Calculated properties

Formula  Symmetry  Functional  Remark  Mixing energy relative to MgZn₃Te₄ and MgHg₃Te₄ in the I4̄2m structure [meV atom⁻¹]
ordered Mg₀.₂₅Zn₀.₅Hg₀.₂₅Te  #121  DFT-PBE  doubtful: it includes the strain energy of another functional's geometry  5.641